First-principles data

1. ordered Ga0.25Al0.75N (No. 6): r²SCANh energy of formation -1.41 eV per atom
2. Sc7AgB24O48 (No. 1): r2SCAN meta-GGA energy of formation -2.74 eV per atom
3. Pb2GeTeSe2 (P3m1): r²SCAN+rVV10 energy of formation -0.43 eV per atom
4. LaLiO2 (No. 14): r2SCAN meta-GGA energy of formation -3.04 eV per atom
5. Ni8La15O32 (No. 8): r²SCAN+U energy of formation -2.94 eV per atom
6. dreyerite (VBiO4): r²SCAN+rVV10 energy of formation -2.15 eV per atom
7. Si2Te (Pmmn): optB86b-vdW energy of formation 0.09 eV per atom
8. RuTi7Si8O28 (No. 1): r²SCAN+U energy of formation -3.00 eV per atom
9. AgCuHgSiS4 (I-4): r²SCAN+rVV10 energy of formation -0.45 eV per atom
10. Cu9Ni4Sc11 (No. 123): r²SCAN+rVV10 energy of formation -0.32 eV per atom
11. V4Sc2O9 (No. 15): r²SCAN+U energy of formation -2.96 eV per atom
12. bromellite (BeO): HSE06 hybrid DFT energy of formation -2.87 eV per atom [measured: formation enthalpy = -145.4 kcal/mol (α, 298 K)]
13. AuCu8 (No. 139): r2SCAN meta-GGA energy of formation -0.01 eV per atom
14. Co2SrAs2 (No. 139): r2SCAN meta-GGA energy of formation -0.61 eV per atom
15. ZrSc (No. 187): r²SCAN+rVV10 energy of formation 0.03 eV per atom
16. ZnInAsTe (R3m): r²SCANh energy of formation -0.51 eV per atom